crystal  case  method  remark  length of the shortest adsorbate-to-surface Cl-Zr bond [Å]  length of the shortest adsorbate-to-surface Hf-O bond [Å]  shortest hydrogen bond donated by surface O-H groups, H···Cl distance [Å]  maximum adsorption-induced Hf–Cl bond length change [Å]  maximum adsorption-induced Hf–C bond length change [Å]  largest C-C bond length change upon adsorption [Å]
HfCp2Cl2 adsorbed on hydroxylated monoclinic ZrO2(-111), with 4.5 bridging OH per nm²  adsorbed as the whole molecule, 0.75 per square nanometre  r²SCAN+rVV10  partly dissociated, with a bond stretched by over 18%; at best metastable, as a reacted form is lower in r2SCAN+rVV10; a bond of the surface opens  2.81  2.09  2.15  0.448  0.080  -0.018